Within GGA-PBEsol, tetragonal TlAuS$_2$ (space group P4/mbm) is found to have a computed band-gap energy of 0.00 eV. Within HSE06+D3(BJ), orthorhombic GaInSe$_3$ (space group Cmc2$_1$) is found to have a computed band-gap energy of 1.78 eV. Within r2SCAN+D3(BJ)-ATM, tetragonal GaTaSc (space group P4/nmm) is found to have a computed band-gap energy of 0.00 eV. Within MS0, the (010) surface of GeSi5 (space group Pmn21) (11.6 Å film, hydrogen-capped) is found to have a computed band-gap energy of 1.62 eV.